Compound, Space group, System, Functional, Remark, Result
Pd2Si, P31m, "Ga substituting for Si (site 2 of 2), 1 in 9", r²SCAN+SOC, -, D(E) averaged from about 0.4 eV below to about 0.4 eV above EF 0.246 states/eV per atom
MgNiSc, No. 123, "(110) surface plane, film 9.0 angstroms in thickness", HSE06 hybrid DFT, -, work function Φ 3.56 eV
scheelite-type CaMoO4, I41/a, "Co substituting for Ca, 25% Co", PBEsol+DMFT, -, largest local d moment surviving at long times in the paramagnet 2.931 Bohr magnetons; max. d-shell μ_inst 2.950 Bohr magnetons
FeTeO3F, P21/c, "neutral Cu interstitial, 48-atom cell, from the pure elements", r2SCAN meta-GGA, not the ground state; doubtful, formation enthalpy 1.16 eV
CsCl-type AlIr, -, "point defect W_Ir, on 1 of 16 sublattice sites", r2SCAN meta-GGA, "doubtful: a missing or small moment may come from starting with too little spin, or none", D(E) averaged from about 0.4 eV below to about 0.4 eV above EF 0.238 states/eV per atom
Sr4Nb3O10, I4/mmm, "neutral Nb vacancy (site 1 of 2), 34-atom cell, from the pure elements", HSE06 hybrid DFT, doubtful: it includes the strain energy of another functional's geometry, formation enthalpy 1.41 eV
CoCuP₂Sr₂, No. 187, -, HSE12s, "doubtful: the run may have ended in a false, metastable or unconverged electronic or spin state", D(E) averaged from about 0.4 eV below to about 0.4 eV above EF 0.153 states/eV per atom; spin polarisation near the Fermi level -50.46 %; maximum spin magnetic moment on a single atom 2.083 Bohr magnetons
Al₂Ta, No. 62, "neutral point defect Oᵢ, in the tantalum-rich limit, using a cell of 24 atoms", r2SCAN meta-GGA, -, formation enthalpy -2.17 eV
MgLa2P2, -, "(100) film, about 12 Å thick (on the ordered crystal's own axes), with Y for the outermost La", DFT (PBEsol), -, mean nearest-neighbour distance 2.667 Å; distance between the outermost atomic planes 9.519 Å; shortest interatomic distance between a substituted site and the remainder of the film 2.728 Å
SnGe, P63/mmc, "(0001) surface, 7.1 Å film, hydrogen-capped", r2SCAN meta-GGA, -, centre-to-centre vertical distance between the film's highest and lowest atoms other than hydrogen 4.135 Å; closest contact distance among atoms other than hydrogen 2.445 Å
Cu₄LaP₃, No. 123, "neutral point defect P_Cu, supercell of 32 atoms", HSE06 hybrid DFT, -, D(E) averaged from about 0.4 eV below to about 0.4 eV above EF 0.228 states/eV per atom
Ge₃NiPt₂Ti₂Zr, No. 8, -, DFT-LDA, -, calculated energy band gap 0.72 eV